First-principles data

HfZrTi2Se8 [P2/m]
functional: DFT (LDA)
density of states within about 0.4 eV of the Fermi level: 0.262 states/eV per atom

ZrSi6C5Ge2 [R3m, No. 160]
functional: DFT-PBEsol
density of states within about 0.4 eV of the Fermi level: 0.227 states/eV per atom

Hf2TaNbN4 [P-6m2, No. 187], P-6m2 order with 40% unlike pairs
functional: DFT-PBEsol
density of states within about 0.4 eV of the Fermi level: 0.342 states/eV per atom
energy relative to the P3m1 order with 20% unlike pairs: 1.245 meV/atom

RuCuAl2 [Cmmm, No. 65], -0.5% biaxial strain in the (100) plane
functional: SCAN
density of states within about 0.4 eV of the Fermi level: 0.288 states/eV per atom

Ba2Pt5Pd5 [Cmmm, No. 65], -2.25% biaxial strain in the (001) plane, other dimensions held
functional: DFT (LDA)
density of states within about 0.4 eV of the Fermi level: 0.695 states/eV per atom

In7CCl12 [R-3, No. 148]
functional: PBE+D3(BJ)
density of states within about 0.4 eV of the Fermi level: 0.181 states/eV per atom

Zr5Bi3As [P6_3/mcm, No. 193]
functional: WC
density of states within about 0.4 eV of the Fermi level: 0.621 states/eV per atom

Pb6O [P-31c, No. 163], -3% biaxial strain in the (0001) plane, other dimensions held
functional: DFT-PBEsol
density of states within about 0.4 eV of the Fermi level: 0.432 states/eV per atom
mean in-plane stress, positive in tension: -4.051 GPa